Simulation summary

rhombohedral YOF, P_O defect by HSE06 (remark: an unsure finite-size correction; the host's gap may be too narrow; not checked against measurements) → E(7+/5+) - E_VBM 2.65 eV, E_CBM - E(7+/5+) 3.99 eV